Simulation summary

| Formula | System | Theory | Remark | Result |
|---|---|---|---|---|
| reaction Ni(CH2CHCH2)(Cp)* → Ni(CH2CHCH)(Cp)* + H* on Al/Ni-terminated NiAl(110) precovered with 4.3 C2H5 per nm² | cell cross-section 0.94 nm^2 | rev-vdW-DF2 | the layer rearranges into a higher form than its reference, and a lower one may exist | C-H distance in the transition state (breaking bond) 1.71 Å; magnitude of the transition state's imaginary frequency (rigid slab) 772 cm-1; net Bader charge on the adsorbate in the transition state -0.46 e; zero-point correction to the forward barrier -0.18 eV |
| the reaction HCHO* → HCO* + H* on Ru(0001) precovered with 2.5 acac per nm² | 1.59 nm² cell, acac: acetylacetonate | rev-vdW-DF2 | - | C-H distance in the transition state (breaking bond) 1.62 Å; magnitude of the transition state's imaginary frequency (rigid slab) 609 cm-1; net Bader charge on the adsorbate in the transition state -0.67 e; zero-point correction to the forward barrier -0.15 eV |
| loss of one H atom from adsorbed C2H5 to the Ir(100) surface, leaving C2H4* and H* | - | rev-vdW-DF2 | - | C-H distance in the transition state (breaking bond) 1.44 Å; magnitude of the transition state's imaginary frequency (rigid slab) 812 cm-1; net Bader charge on the adsorbate in the transition state -0.02 e; zero-point correction to the forward barrier -0.13 eV |
| loss of one H atom from adsorbed CH2C(O)CHCHCHC to the Pt(111) surface, leaving CH2C(O)CCHCHC* and H* | - | rev-vdW-DF2 | - | C-H distance in the transition state (breaking bond) 1.62 Å; magnitude of the transition state's imaginary frequency (rigid slab) 818 cm-1; net Bader charge on the adsorbate in the transition state -0.19 e; zero-point correction to the forward barrier -0.20 eV |
| CH3CHCH_ads → CH2CHCH_ads + H_ads on aluminum-terminated Ni2Al3(10-11) | - | rev-vdW-DF2 | - | C-H distance in the transition state (breaking bond) 1.69 Å; magnitude of the transition state's imaginary frequency (rigid slab) 988 cm-1; net Bader charge on the adsorbate in the transition state -2.66 e; zero-point correction to the forward barrier -0.19 eV |
| CH3CH + O → CH3C + OH reaction with all species adsorbed on Rh(100) | - | rev-vdW-DF2 | - | C-H distance in the transition state (breaking bond) 1.30 Å; H-O distance in the transition state (forming bond) 1.33 Å; magnitude of the transition state's imaginary frequency (rigid slab) 1296 cm-1; net Bader charge on the adsorbate in the transition state -0.71 e; zero-point correction to the forward barrier -0.06 eV |
| the reaction CH3N* → CH2N* + H* on Co/Si-terminated CoSi2(110) | - | rev-vdW-DF2 | - | C-H distance in the transition state (breaking bond) 1.68 Å; magnitude of the transition state's imaginary frequency (rigid slab) 834 cm-1; net Bader charge on the adsorbate in the transition state -1.48 e; zero-point correction to the forward barrier -0.17 eV |
| elementary step Cu(dmap)2* → Cu(CH3N(CH3)CH2C(CH3)O)(dmap)* + H* over Al-terminated θ-phase CuAl2(001) carrying 2.7 CH3CH(CH2)CH3 nm⁻² | 1.83 nm² cell, dmap: 1-dimethylamino-2-propoxide | rev-vdW-DF2 | the surface itself rearranges; the search may have missed a lower arrangement of the layer | C-H distance in the transition state (breaking bond) 1.92 Å; magnitude of the transition state's imaginary frequency (rigid slab) 399 cm-1; net Bader charge on the adsorbate in the transition state -2.75 e; zero-point correction to the forward barrier -0.21 eV |